Computed values

Crystal & Space group & experimental value & Theory & Lattice constant a [Å] & Density [g/cm³] & Mean distance to the nearest neighbour [Å] & Mean distance from Rb to its 6 nearest neighbours [Å] \\
\hline
Rb3CrF6 & Fm-3m & a = 9.03 Å (cubic high-temperature form) & HSE06 & 9.099 & 3.724 & 2.249 & 3.038 \\